Calculated properties

crystal & symmetry & case & theory & half the trace of the surface stress tensor (tensile positive) [N/m] \\
\hline
CrSb2 & Pnnm & (010) surface, ending in half a plane of Cr over Sb & r2SCAN & -0.1 \\